1. CuS2O7 (space group P-1, no. 2): r²SCAN and HSE06 low-frequency dielectric constant 5.2
2. Dy2SiO4Se (space group Pbcm, no. 57): r²SCAN low-frequency dielectric constant 18.8
3. SrCaSeS (space group R3m, no. 160): r²SCAN and r²SCAN+rVV10 low-frequency dielectric constant 10.5
4. BaCaZnP2 (space group Cmc21): r²SCAN and r²SCAN+rVV10 low-frequency dielectric constant 17.1